Simulation summary

* chalcopyrite CuGaTe2 (110) surface (space group #122), 4.2 Å slab: GGA-PBEsol ionization energy 5.03 eV
* MnCoSi (space group #62): r2SCAN+rVV10 (remark: doubtful: it includes the strain energy of another functional's geometry) formation energy -0.43 eV/atom